When a (11-20) slab of Pb2SnS2Te in P3m1 (6.5 Å film) is calculated with HSE03, the theoretical band gap is 0.76 eV. We ran LDA on HfPtS2Se2 in Pm (remark: doubtful) and found that its direction-averaged hole mass mh (harmonic mean) is 0.664 m_e.